Computed values

crystal  system  functional  remark  polarisation switching barrier [meV per 10-atom cell]
monolayer CuGaP$_{2}$Se$_{6}$ with a CuInP$_{2}$S$_{6}$-type structure  uniform polarization reversal at fixed lattice  PBEsol  not checked against measurements  31.26